An ordered monolayer of the phosphonic acid C2H7O3P (R-PO(OH)2 → RPO3H* + H*, R = ethyl, H* on a surface anion) on adsorbate-free rutile-type TiO$_2$(110) (5.23 molecules per nm², 2 per cell) was studied in BEEF-vdW on rev-vdW-DF2 geometries (remark: not checked against measurements; sensitive to the slab's thickness; not every molecule is bonded to the surface; a proton has passed between the heads, so the equation gives their average form), where its energy change per molecule on reaction of the gas with the uncoated surface (negative if energy is released) equals -1.33 eV.
The recoil ejection of N from the surface of clean Mo(110) surface after addition of 1.2 N/nm² (kick along the outward normal to the N atom, which has 4 N-Mo bonds to the surface and is outermost, 0.84 nm² cell at 0 K) was studied in r2SCAN (remark: this method missed its lab check on differences between elements' cohesive energies), where its energy to remove a neutral N atom to infinity without relaxation equals 6.59 eV.
Within r2SCAN ΔSCF on r2SCAN+rVV10 geometries, a Cl atom (in Cl3Nb; bonded to Nb, and to Si of the surface; Cl-Nb 2.54 Å, Cl-surface Si 2.28 Å) of reacted NbCl5 (split into Cl3Nb (on Ni and Si), Cl (on Si) and Cl (on Ni and Si)) on clean NiSi(010) (Pnma setting, b the shortest axis) (coverage 0.89 per nm²) (remark: not checked against measurements; the thin slab distorts; the surface is metastable, as it has a lower form; other products may be lower) is found to have a ΔE$_B$(Cl 2p3/2) + Φ(adsorbate-free surface), relative to the average over 5 Cl bonded to Nb in gaseous NbCl$_5$ of -2.24 eV, an initial-state part of the Cl 2p3/2 shift (relative to Cl bonded to Nb in gaseous NbCl5, a mean over 5 such atoms, after adding the adsorbate-free surface's work function) of 0.07 eV and a final-state (screening) part of the Cl 2p3/2 shift (relative to Cl bonded to Nb in gaseous NbCl5, a mean over 5 such atoms, after adding the adsorbate-free surface's work function) of -2.31 eV.
Within r2SCAN, an additional nickel atom in the amorphous MgSiO$_3$ matrix (charge +1, mean over cells' lowest sites) (remark: a learned potential made the glass) is found to have an atoms-in-molecules (AIM) charge on Ni of 0.69 e and a total spin magnetic moment of 1 Bohr magnetons.
Within rev-vdW-DF2//r2SCAN+rVV10, the reaction 1/2 N2(g) → N(surface) on initially bare Nb(110), after adsorbing 1.1 N per nm² (0.92 nm² cell) (remark: r2SCAN+rVV10 missed its lab check) is found to have an average ΔE of reaction over the coverage range from zero to the present coverage of -2.87 eV.
The reaction Y-O + NH3 → Y-NH2 + H-O of one molecule with one Y-O bond in amorphous phase of Y$_2$O$_3$ (at one 2.19 Å bond picked for a low transition state, with the attacked Y bonded to 6 O, and the leaving O to 3 Y at angles of 113° and 124° to the bond, with the molecule beside it, before it reacts) was studied in r2SCAN+rVV10 (remark: a learned potential made the glass; other bonds change too), where its distance of the departing oxygen atom from the attacked yttrium atom equals 2.22 Å, its Y–N distance (attacked atom to the molecule's N) equals 2.94 Å, its distance of the transferred hydrogen atom from the molecule's nitrogen atom equals 1.05 Å and its interatomic distance between the departing O and the migrating H equals 1.73 Å.
the transition state for the gas-phase abstraction reaction Ta(CH$_3$)$_3$Cl$_2$ + CF$_3$ → Ta(CH$_2$)(CH$_3$)$_2$Cl$_2$ + CHF$_3$ (doublet path) was studied in ωB97X-D3(BJ), where its C···H separation in the bond undergoing cleavage equals 1.29 Å, its Mayer bond order for the C-H bond being cleaved equals 0.60, its interatomic distance R(C-H) of the incipient bond equals 1.41 Å and its Mayer bond order of the incipient C···H bond equals 0.43.
Within r2SCAN, substitutional Ru on the Co site at the coincidence-site interface of Si-terminated CoSi$_2$(111) and Si-terminated 3C-SiC(111) (most stable site, one solute atom per 1.10 nm², matched at 9:13 surface cells, rotated by 13.9°, SiC strained by 1.5% and 1.5%) (remark: an idealized interface, with no sites tried inside the SiC) is found to have a distance from the Ru solute to the nearest Si atom of 2.32 Å, a q$_{Bader}$ of the Ru solute of -1.37 e, a magnetic moment of the Ru solute (Hirshfeld) of 0.00 Bohr magnetons and a Voronoi volume of the Ru solute of 13.0 Å^3.
An O atom (bonded to 1 In and 3 Zn; 2.56 Å from the defect) at an O vacancy (charge 0; the missing O was bonded to 3 In and 1 Zn; nearest metals In at 2.2 Å, In at 2.3 Å, Zn at 2.4 Å, Zn at 3.2 Å and Zn at 3.2 Å) in amorphous In-Ga-Zn oxide (In:Ga:Zn = 2:1:3) was studied in HSE06 on r2SCAN geometries (remark: such values missed their lab check; a learned potential made the glass; it may ionize in a larger cell; includes a lasting rearrangement of the glass), where its electric quadrupole coupling constant C_Q of the O-17 nucleus equals 3.04 MHz.
Within r2SCAN on HSE06 geometries, the point defect Au$_{\mathrm{Si}}$ in 3C-SiC (F$\bar{4}$3m) (3C polytype, charge -2, spin 1/2, about Cs symmetry, nucleus: Au with 4 C at 2.14 to 2.15 Å, part of the defect, 2.14 Å from the atom with the most spin) is found to have a local spin population from Voronoi analysis of 0.221 electrons.
The 12 non-hydroxyl O atoms (those within 4 Å of the defect) at interstitial H (charge +1; as a hydroxyl; nearest metals In at 2.4 Å, In at 2.4 Å, In at 2.7 Å, Ga at 2.7 Å and Ga at 2.9 Å) in non-crystalline In-Ga oxide of metal composition In:Ga = 2:1 was studied in r2SCAN (remark: not checked against measurements; a learned potential made the glass; without the cell's charged background, about 0.2 eV higher per unit of positive charge), where its average initial-state O 1s BE shift vs. the same atoms in the defect-free cell equals 0.06 eV.
antipolar orthorhombic Pbca Hf$_{0.5}$Zr$_{0.5}$O$_2$ with cation fractions of 3.12% aluminum and 3.12% phosphorus (stress-free, one quasi-random Hf15Zr15AlPO64 cell) was studied in HSE06 on r2SCAN+rVV10 geometries (remark: not checked against measurements), where its offset of the highest occupied level from that of the polar Pca2_1 phase, aligned at the anions equals -0.04 eV and its conduction-band offset relative to the polar Pca21 phase (anion-aligned) equals -0.08 eV.
the reaction W(C6H6)* + O* → W(cyclo[CCHCHCHCHCH])* + OH* on W(110) was studied in r2SCAN+rVV10//rev-vdW-DF2 (remark: this method puts whole depositions too far uphill; an adsorbate's ring lies on the surface, and has nearly left its metal), where its reaction energy for separately adsorbed reactants and products equals 0.74 eV.
Within HSE06 on r2SCAN geometries, Si replacing B at a full screw dislocation in BN (F$\bar{4}$3m) (Burgers vector 1/2⟨110⟩, line along ⟨110⟩, lowest core structure found, one defect per 10.2 Å of line) (remark: the same calculation in r2SCAN missed its lab check in Si) is found to have a binding energy to the dislocation in charge state +1 (positive = attractive) of 1.01 eV.
Within r2SCAN with HSE06 band edges, the point defect Sr$_{\mathrm{Ga}}$ in CuAu-ordered GaAlAs$_2$ (P$\bar{4}$m2) (an ordered alloy, with the pure elements as reservoirs) (remark: not converged with the cell's size; not checked against measurements) is found to have a formation energy with the Fermi level at midgap of 0.74 eV and a most stable charge state with the Fermi level at midgap of -1 e.
An O atom (bonded to 2 In and 1 Ga; 3.04 Å from the defect) at an O vacancy (charge 0; the missing O was bonded to 2 In and 2 Ga; nearest metals In at 1.9 Å, Ga at 1.9 Å, Ga at 2.4 Å, In at 2.4 Å and In at 3.6 Å) in a-In–Ga–Zn–O with cation ratio In:Ga:Zn = 2:3:1 was studied in r2SCAN (remark: such values missed their lab check; a learned potential made the glass), where its electric quadrupole coupling constant C_Q of the O-17 nucleus equals 5.90 MHz and its asymmetry parameter η of the electric field gradient tensor equals 0.22.
Within r2SCAN molecular dynamics, one impact of a neutral 25 eV Ar atom on Si(111), with one CH3 on each top Si atom (incident along the normal, aimed at a point 0.1 Å from the highest Si atom, on a line that passes 0.96 Å from H 2.3 Å above the top and 0.99 Å from H 2.3 Å above the top, slab at 0 K, depths below the host's highest atom, negative above it) (remark: one trajectory, not a mean) is found to have a PE gain (t = 112.8 fs) of 15.31 eV, a PE gain (t = 153.6 fs) of 14.26 eV, a PE gain (t = 194.1 fs) of 13.35 eV, a PE gain (t = 234.5 fs) of 12.87 eV, a PE gain (t = 275.1 fs) of 10.81 eV and a PE gain (t = 315.1 fs) of 10.09 eV.
Within r2SCAN ΔSCF, the Si$_{\mathrm{Hf}}$–Sc$_{\mathrm{Hf}}$ pair in m-HfO$_2$ (charge -1, atom: O with 1 Si at 1.63 Å, 1 Hf at 2.04 Å and 1 Sc at 2.17 Å, 1.6 Å from the defect) (remark: such values missed their lab check) is found to have an oxygen 1s core-electron binding energy minus its value at the same site in the defect-free lattice of 0.62 eV, a ΔE$_B$(O 1s) relative to the perfect-crystal O site average of 0.37 eV, an initial-state contribution to the O 1s core-level shift relative to the same site in the perfect crystal of 0.14 eV and a ΔE$_B$(O 1s) due to final-state effects (vs. the same site in the pristine host) of 0.48 eV.
A metal with a share of the trapped electrons at an O vacancy (charge 0) in amorphous In-Ga-Zn oxide (In:Ga:Zn = 1:1:4) was studied in r2SCAN ΔSCF (remark: not checked against measurements; a learned potential made the glass; some sites may ionize in a larger cell), where its In 3d core-level shift (CLS) averaged over 8 In sites and referenced to the mean In binding energy in the defect-free film equals -0.39 eV, its In 3d CLS (min. of 8 In sites, site BE minus average In BE in the defect-free film) equals -0.82 eV, its XPS binding-energy shift of In 3d from the indium average in the defect-free film (highest value among 8 sites where the probed atom is In) equals 0.22 eV and its dispersion (1 s.d.) of indium 3d core-level shifts among the 8 such sites occupied by indium equals 0.30 eV.
Within r2SCAN, a free-standing 0.45 nm diameter [001] nanowire of TiSi2 (Cmcm) (4 atoms per repeat, as TiSi3) (remark: this method missed its lab check on elements' work functions; partly reconstructed from the ideal cut; magnetic here, unlike the bulk, perhaps spuriously) is found to have a work function of 4.23 eV.
the aqueous oxidation of the Si-Si bond of Si(OH)3-SiH2PH2 (a cluster model of phosphorus-doped silicon) by HO2⁻ (3 further explicit waters, etchant at 1 mol/L, multistep oxidation) was studied in ωB97M-V/SMD//B3LYP-D4 (remark: this method missed its lab check), where its gas-phase electronic contribution to ΔG‡ at 25 °C equals 23.6 kJ/mol, its ΔΔG‡_solv (continuum model, 25 °C) equals 21.9 kJ/mol, its ΔZPE term of the free-energy barrier ΔG‡ at 25 °C equals -4.0 kJ/mol, its thermal enthalpy term in the activation free energy at 25 °C equals -1.2 kJ/mol and its entropy term (-TΔS) of the free energy barrier at 25 °C equals 3.3 kJ/mol.
solid Fe(C8H7F3NOS)2 (C8H7F3NOS has SMILES Cc1nc(C=C([O-])C(F)(F)F)sc1C) (molecular crystal, space group C2/c, 4 formula units per primitive cell) was studied in r2SCAN+rVV10//rev-vdW-DF2 (remark: the same calculation in rev-vdW-DF2 missed its lab check on differences between like compounds), where its electronic sublimation energy (no vibrational corrections) equals 177.0 kJ/mol and its latent heat of sublimation at 298 K equals 172.0 kJ/mol.
Within r2SCAN + T-matrix and Boltzmann transport, the point defect C$_{\mathrm{O}}$ in corundum-type Ga$_2$O$_3$ (charge -1, 1 unpaired electron, no free-carrier scattering, 1e20 defects/cm³, averaged over directions) (remark: this method missed its lab check on dopants that give free carriers; leaves out scattering by the defect's spin or reorientation; the change in the bonds probably reaches beyond the atoms calculated) is found to have a lattice thermal conductivity at 300 K with defect scattering from the mass difference only of 16.3 W m-1 K-1.
Within PBE0-D3(BJ)/SMD//B3LYP-D4, the acid hydrolysis of the Si-O bond in Si(OH)$_3$-OH by aqueous H$_3$O⁺ (6 further explicit waters, etchant at 1 mol/L, associative path) (remark: this method missed its lab check; in ωB97M-V/SMD it lies below a neighboring minimum, so is no barrier from that side; probably too high, as the hydronium must stay beside the bond) is found to have a G(TS1) − G(separated reactants) for Si–O bond formation with H transfer at 25 °C of 63.0 kJ/mol and a ΔG‡(TS2, H transfer) measured from the separated reactants at 25 °C of 58.7 kJ/mol.
The reaction Hf(OCH3)* + F* + CH3OH(g) → Hf(OCH3)2* + HF(g) at a top Hf atom (originally bonded to 6 F; already out on the surface, 6.3 Å from its lattice site) on m-HfO$_2$($\bar{1}$11) fluorinated to 18.3 F per nm² (in a rebuilt form of the surface, 1.31 nm² cell) was studied in RPBE//r2SCAN+rVV10 (remark: not checked against measurements; includes a rearrangement of the surface; the surface has many rebuilt forms, and lower ones may exist; the surface is metastable, as it has a lower form), where its reaction energy of the ligand's uptake equals 0.71 eV.
Within PBEsol on rescaled r2SCAN geometries, a free-standing 0.49 nm thick (100) film of PtAl2 (Fm-3m) (3 atomic layers, both faces Al-terminated, 300 K, current along [011]) (remark: not checked against measurements) is found to have a ballistic conductance per unit width for a Fermi level shift of -0.2 eV of 4.75 G₀/nm, a ballistic conductance per unit width for a Fermi level shift of -0.1 eV of 4.74 G₀/nm, a ballistic conductance per unit width for a Fermi level shift of +0.1 eV of 4.59 G₀/nm and a ballistic conductance per unit width for a Fermi level shift of +0.2 eV of 4.70 G₀/nm.
the reaction Ir(CH2CHCH)* → Ir* + CH2CHCH* on Ir(100) was studied in harmonic transition-state theory on RPBE//rev-vdW-DF2, where its 200 °C forward rate constant, log10(k/s⁻¹) equals 5.8, its 300 °C forward rate constant, log10(k/s⁻¹) equals 7.1, its 400 °C forward rate constant, log10(k/s⁻¹) equals 7.9 and its log10 k$_b$ (s⁻¹ per site, unit coverages) at 300 °C equals 7.4.
the reactant complex of the gas-phase ligand exchange AlH(C2H5)2 + AlH3 → AlH2(C2H5) + AlH2(C2H5) (singlet) was studied in ωB97X-D3(BJ), where its d(Al–C) for the bond broken by the reaction equals 1.95 Å, its Al-C Mayer bond order (bond broken by the reaction) equals 1.05, its d(Al–H) for the bond broken by the reaction equals 1.72 Å, its Al-H Mayer bond order (bond broken by the reaction) equals 0.50, its distance between the Al and H atoms that become bonded in the reaction equals 1.76 Å and its MBO of the Al–H bond that forms in the reaction equals 0.44.
The Vac$_{\mathrm{O}}$–S$_{\mathrm{O}}$ pair in quartz (SiO$_2$) (P3$_2$21) (charge -1, spin 1/2, about C1 symmetry, nucleus: O with 2 Si at 1.58 to 1.68 Å, 3.8 Å from the atom with the most spin) was studied in r2SCAN on HSE06 geometries (remark: a lower, rearranged state exists; in a test radical the isotropic part was over 25% off the all-electron value), where its isotropic ¹⁷O hyperfine constant A$_{iso}$ equals -106 MHz and its A$_{dip}$(¹⁷O) (A∥ = A$_{iso}$ + 2A_dip) equals -7.90 MHz.
Within r2SCAN, a freestanding nanowire (growth direction [100], diameter 0.74 nm) of TaN (Fm$\bar{3}$m) (18 atoms per repeat, as Ta9N9, 300 K, current along the wire) (remark: not checked against measurements) is found to have a Sharvin conductance of 5.99 G₀, a ballistic conductance normalised to cross-sectional area of 1.07 ×10¹⁵ S/m², a ballistic conductance per unit area normalised by its bulk value of 0.718 and a fraction of bulk conductivity at the same constant scattering time of 0.587.
Within HSE06-D3(BJ)//r2SCAN+rVV10, the reaction O-H* + SiH3(NiPr2) → O-SiH3* + HNiPr2 (first ligand exchange) on GaAs(110) with OH on every surface Ga and H on every surface As, one per atom (1.35 nm² cell) (remark: r2SCAN+rVV10 missed its lab check on barriers) is found to have a barrier height referenced to the adsorbed state of 0.71 eV, an apparent activation energy (TS relative to the separated reactants) of 0.00 eV, a reverse activation energy from the adsorbed products of 1.39 eV and an energetic span δE, max(E$_j$ − E$_i$) with state j after state i, desorption included of 0.71 eV.
Within optB86b-vdW on r2SCAN geometries, the point defect Rh$_{\mathrm{Al}}$ in Al (Fm$\bar{3}$m) (remark: not checked against measurements) is found to have an E$_{sol}$(Rh) vs. bulk Rh of -1.95 eV.